formula; space group; case; method; solution energy of W [eV]; W dissolution enthalpy under solute-saturated conditions [eV]; W impurity relaxation volume Ω_rel [Å³]
GaTi8N4; No. 87; dilute W solute; DFT-r2SCAN; -0.15; -0.12; -0.7
monoclinic Nb6C5; No. 12; dilute W solute; DFT-r2SCAN; 0.27; 0.57; -1.8